Calculated properties

compound	symmetry	case	functional	height above the unrelaxed step edge [Å]	offset from the unrelaxed step edge towards the lower terrace [Å]	shortest Mg-Mo distance [Å]
Mo	Im-3m	solute Mg on the (110) surface, Mg atom adsorbed at the step, Mg–Mg spacing 8.1 Å along it, steps running along [1-11] between 11.5 Å terraces on non-reconstructed vicinal (5 4 -1)	DFT (PBEsol)	0.08	2.61	2.78